{"formula": "rhombohedral Ge6SiC", "sg": "#160", "case": "(11-20)-oriented surface, film 9.5 angstroms in thickness", "xc": "HSE", "electron affinity (EA) [eV]": 4.54}